Calculated properties

compound; symmetry; functional; bulk modulus B [GPa]
MnCo₄Pd; P2/m; PBEsol; 193
TaMoW₂B₂; Cmmm; PET-OMat-S (machine-learned potential); 282